Simulation summary

1. Sn3Ga8Ba3 [C2/m]: r2SCAN electrons per atom (filled shells, Ba 5p) 5.9, band centre from the Fermi level (filled shells, Ba 5p) -13.88 eV, electrons per atom (filled shells, Ga 4s) 1.3, band centre from the Fermi level (filled shells, Ga 4s) -5.91 eV, electrons per atom (filled shells, Ga 4p) 2.1, band centre from the Fermi level (filled shells, Ga 4p) -3.22 eV
2. PtTeCl [P42/mmc]: r2SCAN+rVV10 electrons per atom (filled shells, Cl 3p) 5.4, band centre from the Fermi level (filled shells, Cl 3p) -4.44 eV
3. MnCo3Ge2 [P-3m1]: r2SCAN electrons per atom (filled shells, Mn 3d) 5.8, band centre from the Fermi level (filled shells, Mn 3d) -2.57 eV, electrons per atom (filled shells, Co 3d) 8.0, band centre from the Fermi level (filled shells, Co 3d) -2.11 eV, electrons per atom (filled shells, Ge 4s) 1.4, band centre from the Fermi level (filled shells, Ge 4s) -9.98 eV
4. Pt3Rh3Nb2 [Pmmm]: r2SCAN electrons per atom (filled shells, Nb 4d) 4.0, band centre from the Fermi level (filled shells, Nb 4d) -3.75 eV, electrons per atom (filled shells, Rh 4d) 8.2, band centre from the Fermi level (filled shells, Rh 4d) -3.07 eV, electrons per atom (filled shells, Pt 5d) 8.8, band centre from the Fermi level (filled shells, Pt 5d) -4.18 eV
5. Ba2GaHP4O14 [P-1]: r2SCAN electrons per atom (filled shells, H 1s) 0.4, band centre from the valence band top (filled shells, H 1s) -7.93 eV, electrons per atom (filled shells, P 3p) 1.1, band centre from the valence band top (filled shells, P 3p) -5.17 eV, electrons per atom (filled shells, O 2p) 5.1, band centre from the valence band top (filled shells, O 2p) -2.63 eV
6. Ba2Cu4Sb3As [P-4m2]: r2SCAN electrons per atom (filled shells, Ba 5p) 6.0, band centre from the Fermi level (filled shells, Ba 5p) -13.46 eV, electrons per atom (filled shells, Cu 3d) 9.8, band centre from the Fermi level (filled shells, Cu 3d) -2.95 eV, electrons per atom (filled shells, Sb 5s) 1.7, band centre from the Fermi level (filled shells, Sb 5s) -9.43 eV
7. Sc3Cu2RbTe6 [C2/m]: r2SCAN+rVV10 electrons per atom (filled shells, Rb 4p) 6.0, band centre from the valence band top (filled shells, Rb 4p) -12.34 eV, electrons per atom (filled shells, Cu 3d) 9.8, band centre from the valence band top (filled shells, Cu 3d) -2.80 eV, electrons per atom (filled shells, Sc 3d) 1.7, band centre from the valence band top (filled shells, Sc 3d) -2.81 eV
8. RhZr10Sb5 [I422]: r2SCAN electrons per atom (filled shells, Zr 4d) 3.2, band centre from the Fermi level (filled shells, Zr 4d) -1.77 eV, electrons per atom (filled shells, Rh 4d) 8.2, band centre from the Fermi level (filled shells, Rh 4d) -2.79 eV, electrons per atom (filled shells, Sb 5s) 1.4, band centre from the Fermi level (filled shells, Sb 5s) -10.31 eV
9. BiLiCs2Br6 [Fm-3m]: r2SCAN+rVV10 electrons per atom (filled shells, Cs 5p) 6.0, band centre from the valence band top (filled shells, Cs 5p) -6.75 eV, electrons per atom (filled shells, Bi 6s) 2.0, band centre from the valence band top (filled shells, Bi 6s) -9.26 eV, electrons per atom (filled shells, Bi 6p) 2.0, electrons per atom (filled shells, Br 4p) 5.6
10. TlRbGeSeS2 [C2/m]: r2SCAN+rVV10 electrons per atom (filled shells, Rb 4p) 6.0, band centre from the valence band top (filled shells, Rb 4p) -10.53 eV, electrons per atom (filled shells, Tl 6s) 1.9, band centre from the valence band top (filled shells, Tl 6s) -4.05 eV, electrons per atom (filled shells, Tl 6p) 1.0, electrons per atom (filled shells, Ge 4s) 1.2
11. MnIBr4 [C2/c]: r2SCAN+U+rVV10 electrons per atom (filled shells, Mn 3d) 5.2, band centre from the Fermi level (filled shells, Mn 3d) -3.68 eV, electrons per atom (filled shells, I 5p) 4.6, band centre from the Fermi level (filled shells, I 5p) -2.24 eV, electrons per atom (filled shells, Br 4p) 5.4, band centre from the Fermi level (filled shells, Br 4p) -2.24 eV
12. Co3CuRb2F12 [P-1]: r2SCAN+U electrons per atom (filled shells, Rb 4p) 6.0, band centre from the valence band top (filled shells, Rb 4p) -9.59 eV, electrons per atom (filled shells, Cu 3d) 9.1, band centre from the valence band top (filled shells, Cu 3d) -2.11 eV, electrons per atom (filled shells, Co 3d) 6.8, band centre from the valence band top (filled shells, Co 3d) -4.66 eV
13. Cu4Dy3Ge4 [Immm]: r2SCAN electrons per atom (filled shells, Dy 5d) 2.3, band centre from the Fermi level (filled shells, Dy 5d) -2.79 eV, electrons per atom (filled shells, Cu 3d) 9.7, band centre from the Fermi level (filled shells, Cu 3d) -3.31 eV, electrons per atom (filled shells, Ge 4s) 1.4, band centre from the Fermi level (filled shells, Ge 4s) -8.99 eV
14. MnNb2Ti3 [P21/m]: r2SCAN electrons per atom (filled shells, Ti 3d) 2.9, band centre from the Fermi level (filled shells, Ti 3d) -1.38 eV, electrons per atom (filled shells, Nb 4d) 4.5, band centre from the Fermi level (filled shells, Nb 4d) -1.66 eV, electrons per atom (filled shells, Mn 3d) 5.7, band centre from the Fermi level (filled shells, Mn 3d) -2.58 eV
15. Bi2InRbCs2 [Ibam]: r2SCAN+rVV10 electrons per atom (filled shells, In 5p) 1.9, electrons per atom (filled shells, Bi 6s) 1.7, band centre from the valence band top (filled shells, Bi 6s) -9.84 eV, electrons per atom (filled shells, Bi 6p) 4.1, band centre from the valence band top (filled shells, Bi 6p) -1.00 eV
16. Ca3Pb5Br16 [Cm]: r2SCAN+rVV10 electrons per atom (filled shells, Pb 6s) 2.0, band centre from the valence band top (filled shells, Pb 6s) -6.31 eV, electrons per atom (filled shells, Pb 6p) 1.4, electrons per atom (filled shells, Br 4p) 5.5, band centre from the valence band top (filled shells, Br 4p) -1.62 eV